According to hybrid DFT (HSE06), Ca2Mg2As2O [I4/mmm] has a calculated direct gap Eg^dir of 1.79 eV.
According to r2SCAN+U, TlGdW2O8 [No. 15] (remark: the magnetic order is undecided) has a maximum local moment m_max of 6.87 Bohr magnetons, a magnetisation μ0M of 0.00 T and an energy of the lowest non-ferromagnetic order relative to the ferromagnetic state of 0.0 meV per magnetic atom.